Sb on the Sn site (site 1 of 4) in Au3CuSn4 in P-3m1, no. 164 (1/24 substitution) was studied in SevenNet-l3i5 (machine-learned potential), where its substitution energy E_sub equals 0.14 eV.
Sn substituting for In in Ti6CoIn2 in P-62m (1 in 6) was studied in r²SCAN, where its substitution energy E_sub equals -0.69 eV.
Mg on the Pt site in Cu3Au-type PtCu3 (1/8 substitution) was studied in PET-OMat-S (machine-learned potential), where its substitution energy E_sub equals 0.15 eV.
Within MACE-MPA-0 (machine-learned potential), Cd substituting for Sn in Zr4NiSn in P4/mcc (1 in 4) is found to have a substitution energy E_sub of 1.20 eV.
Within rMS-RPBEl, Ru on the Ir site in ZrTaIr2 in P4/mmm, no. 123 (1/16 substitution) (remark: doubtful: it includes the strain energy of another functional's geometry) is found to have a substitution energy E_sub of 0.49 eV.
Within r2SCAN+SOC, B on the C site in W2Cr2CN3 in P-6m2, no. 187 (1/4 substitution) (remark: doubtful: it includes the strain energy of another functional's geometry) is found to have a substitution energy E_sub of -0.22 eV.
A substitutional Li impurity in In (indium metal) in I4/mmm, no. 139 (1/32 substitution) was studied in PET-OMat-S (machine-learned potential), where its substitution energy E_sub equals -0.55 eV.
Te on the I site in Sr2OI2 in Ibam, no. 72 (1/12 substitution) was studied in HSE, where its substitution energy E_sub equals 2.08 eV.